Calculated properties

Within r²SCAN, Al substituting for Si at the (011) twin boundary in C54 TiSi2 (most stable site, one solute atom per 1.13 nm², with a the shortest axis and c the longest) is found to have a nearest Si neighbor distance of the Al solute of 2.51 Å, a nearest Ti neighbor distance of the Al solute of 2.63 Å, a Q_Bader(Al solute) of 1.07 e and an aluminum solute atomic volume from Voronoi analysis of 14.4 Å³.
Si-site Al at the commensurate tetragonal MoSi2(110)/TiN(111) heterointerface, Ti-terminated on the TiN side (most stable solute position, Γ = 1/0.71 atoms/nm², 4:9 interface supercell, twisted by 0.1°, TiN lattice strained 0.9% and 0.6%) was studied in r²SCAN (remark: an idealized interface, with no sites tried inside the TiN), where its nearest Si neighbor distance of the Al solute equals 2.59 Å, its nearest Mo neighbor distance of the Al solute equals 2.64 Å, its nearest Ti neighbor distance of the Al solute equals 2.75 Å, its nearest N neighbor distance of the Al solute equals 3.52 Å, its Q_Bader(Al solute) equals 1.43 e and its atomic magnetic moment of the Al solute, Hirshfeld partitioning equals 0.00 Bohr magnetons.
Within r²SCAN, aluminum substituted for tungsten at the (114)[1-10] symmetrical tilt grain boundary in C11b-structured WSi2 (ground-state solute position, one solute per 0.82 nm² of boundary) is found to have a nearest Si neighbor distance of the Al solute of 2.52 Å, a nearest W neighbor distance of the Al solute of 2.87 Å, a Q_Bader(Al solute) of 2.02 e and an aluminum solute atomic volume from Voronoi analysis of 14.9 Å³.